{"compound": "CuZrSn", "space_group": "P6₃mc, #186", "method": "DFT (r2SCAN)", "resistivity times mean free path, ρλ (along c) [10⁻¹⁶ Ω m²]": 11.65}